First-principles data

| Compound | Space group | Theory | Remark | Result |
|---|---|---|---|---|
| LaFeRhSi2 | I-4m2, #119 | r2SCAN | - | antiferromagnetic transition temperature 223 K; MFA critical temperature T_c 419 K; magnon band width 202 meV; maximum magnon velocity 120 km s⁻¹ |
| CoNiZnAl | P4mm, #99 | r2SCAN | The state that began with all its spins parallel has lost its moments, and lies 43 meV per spin above this order in r2SCAN, which is far less than parallel spins do in the model. So its spins don't follow the model, and none of these values can be relied on | antiferromagnetic transition temperature 277 K; T_CW -789 K; maximum magnon velocity 230 km s⁻¹; slowest magnon speed 98 km s⁻¹ |